First-principles data

harmonic transition-state theory on rev-vdW-DF2 predicts that MoOCl₄* → MoOCl₃* + Cl* on Mo(110) precovered with 5.3 NH/nm² (lateral cell area: 1.12 nm²) (remark: this method missed its lab check on clean surfaces' barriers; the layer rearranges into a higher form than its reference, and a lower one may exist; no saddle, as the path falls straight to the products; may be too fast, as any rise to the separated fragments isn't counted) has a log10 γ (reaction probability per gas-phase collision with the surface, no blocking by the layer, 300 °C) of 0.0.
harmonic transition-state theory on RPBE//rev-vdW-DF2 predicts that the reaction Cu(acac)2* → Cu(CH3C(O)CHC(CH2)O)(acac)* + H* on Al-terminated θ-CuAl2(001) precovered with 2.7 CH3CH(CH2)CH3 per nm² (1.83 nm² cell, acac: acetylacetonate) (remark: the surface itself rearranges; the search may have missed a lower arrangement of the layer; may be too fast, as any rise to the separated fragments isn't counted) has a log10 γ (reaction probability per gas-phase collision with the surface, no blocking by the layer, 300 °C) of -18.7.
harmonic transition-state theory on RPBE//rev-vdW-DF2 gives the reaction NbCp(CO)4* → Nb(CO)4* + (Cp)* on Si-terminated NbSi2(10-12) (remark: the barrier may be far too high, as the path may not begin at the reactant's lowest pose) a reactive sticking coefficient at 300 °C (log10) of -20.9.
harmonic transition-state theory on r2SCAN+rVV10//rev-vdW-DF2 predicts that the reaction NiCp2* → Ni(cyclo[CCHCHCHCH])(Cp)* + H* on Ni/Si-terminated NiSi(111) precovered with 1.9 (Cp) per nm² (lateral cell area: 1.54 nm²) (remark: the same calculation in rev-vdW-DF2 missed its lab check on clean surfaces' barriers; any barrier to entering the layer is left out; may be too fast, as any rise to the separated fragments isn't counted) has a log10 γ (reaction probability per gas-phase collision with the surface, no blocking by the layer, 300 °C) of -0.5.
harmonic transition-state theory on optB88-vdW//rev-vdW-DF2 gives the reaction SiH3N(CH3)2* → SiH2N(CH3)2* + H* on Ni-terminated δ-Ni2Si(100) (axes b < a < c) precovered with 1.3 iPr-amd per nm² (1.57 nm² cell, iPr-amd: N,N'-diisopropylacetamidinate) (remark: the same calculation in rev-vdW-DF2 missed its lab check on clean surfaces' barriers; the layer rearranges into a higher form than its reference, and a lower one may exist; may be too fast, as any rise to the separated fragments isn't counted) a log10 γ (reaction probability per gas-phase collision with the surface, no blocking by the layer, 300 °C) of 0.0.
harmonic transition-state theory on r2SCAN+rVV10//rev-vdW-DF2 predicts that N₂H₄* → NH₂NH* + H* on Rh(111) precovered with 4.0 NH/nm² (lateral cell area: 1.01 nm²) (remark: the same calculation in rev-vdW-DF2 missed its lab check on clean surfaces' barriers; any barrier to entering the layer is left out; the slab's lower magnetic state isn't used) has a log10 γ (reaction probability per gas-phase collision with the surface, no blocking by the layer, 300 °C) of 0.0.
harmonic transition-state theory on optB88-vdW//rev-vdW-DF2 predicts that O₂(ads) → 2 O(ads) on Cp-covered Ru(0001) (1.9 Cp nm⁻²) (lateral cell area: 1.59 nm²) (remark: the same calculation in rev-vdW-DF2 missed its lab check on clean surfaces' barriers; any barrier to entering the layer is left out; the saddle is mainly another motion than the bond's breaking) has a log10 γ (reaction probability per gas-phase collision with the surface, no blocking by the layer, 300 °C) of 0.0.
harmonic transition-state theory on rev-vdW-DF2 predicts that the reaction Ni(tmeda)Cl2* → Ni(CH3N(CH2)CH2CH2N(CH3)CH3)Cl2* + H* on Al/Ni-terminated NiAl(110) precovered with 12.2 Al per nm² (1.64 nm² cell, tmeda: tetramethylethylenediamine) (remark: this method missed its lab check on clean surfaces' barriers; only an estimate, as no saddle converged; may be too fast, as any rise to the separated fragments isn't counted) has a reactive sticking coefficient at 300 °C (log10) of 0.0.
harmonic transition-state theory on r2SCAN+rVV10//rev-vdW-DF2 predicts that the reaction Al(N(CH3)2)3* → Al(N(CH3)2)2* + N(CH3)2* on Al/Rh-terminated RhAl(110) precovered with 12.4 F per nm² (lateral cell area: 1.77 nm²) (remark: the same calculation in rev-vdW-DF2 missed its lab check on clean surfaces' barriers; the layer has a lower arrangement that the search missed; the surface itself rearranges; the layer rearranges into a lower form than its reference; may include a further rebuilding of the surface; may be too fast, as any rise to the separated fragments isn't counted) has a log10 γ (reaction probability per gas-phase collision with the surface, no blocking by the layer, 300 °C) of 0.0.
harmonic transition-state theory on rev-vdW-DF2 predicts that the reaction SiH(CH3)3* → Si(CH3)3* + H* on Ir(111) precovered with 11.6 F per nm² (1.03 nm² cell) (remark: this method missed its lab check on clean surfaces' barriers; any barrier to entering the layer is left out; may be too fast, as any rise to the separated fragments isn't counted) has a log10 γ (reaction probability per gas-phase collision with the surface, no blocking by the layer, 300 °C) of 0.0.
harmonic transition-state theory on r2SCAN+rVV10//rev-vdW-DF2 gives the reaction H2* → 2 H* on Si-terminated tetragonal MoSi2(112) precovered with 16.9 Si per nm² (lateral cell area: 1.24 nm²) (remark: the same calculation in rev-vdW-DF2 missed its lab check on clean surfaces' barriers; the layer has a lower arrangement that the search missed; the surface itself rearranges; counts from the reactant's rearranged layer) a reactive sticking coefficient at 300 °C (log10) of -7.6.
harmonic transition-state theory on RPBE//rev-vdW-DF2 gives the reaction RuCp2* → Ru(cyclo[CCHCHCHCH])(Cp)* + H* on Al-terminated RuAl(100) precovered with 5.0 C2H5 per nm² (lateral cell area: 1.61 nm²) (remark: may be too fast, as any rise to the separated fragments isn't counted) a log10 γ (reaction probability per gas-phase collision with the surface, no blocking by the layer, 300 °C) of -36.7.